[r2SCAN meta-GGA] MoGaO₄ [#109], point defect Hᵢ⁰, 36-atom cell, from the pure elements: defect formation enthalpy ΔHf = -0.13 eV
[BEEF-vdW] RuOsTe4 [P2/m], neutral Ru vacancy, 24-atom cell, from the pure elements (remark: doubtful: it includes the strain energy of another functional's geometry): defect formation enthalpy ΔHf = 1.65 eV
[N12] CrAu₃ [#139], point defect Crᵢ⁰, 32-atom cell, Cr-rich (remark: doubtful: it includes the strain energy of another functional's geometry): defect formation enthalpy ΔHf = 2.61 eV
[HSE06 hybrid DFT] KAg₂SbSe₄ [#121], point defect v_Se⁰, 32-atom cell, from the pure elements (remark: doubtful: it includes the strain energy of another functional's geometry): defect formation enthalpy ΔHf = 0.43 eV
[HSE06 hybrid DFT] ordered TaW₀.₇₅Mo₀.₂₅ [#47], point defect v_Ta⁰ (next to 8 W), 32-atom cell, from the pure elements (remark: doubtful: it includes the strain energy of another functional's geometry): defect formation enthalpy ΔHf = 5.40 eV
[r2SCAN meta-GGA] CsMg₂Cd₂As₃ [#99], point defect v_Cd⁰, 32-atom cell, from the pure elements: defect formation enthalpy ΔHf = 1.85 eV
[PET-MAD-S 1.6 (machine-learned potential)] MoIr₄Cu₃Al₄ [#5], point defect v_Al⁰ (next to 5 Al, 5 Cu and 2 Ir), 36-atom cell, from the pure elements: defect formation enthalpy ΔHf = 1.64 eV
[SevenNet-0 (machine-learned potential)] Hf₂ZrTiO₈ [#111], point defect Zrᵢ⁰, 24-atom cell, from the pure elements: defect formation enthalpy ΔHf = 2.27 eV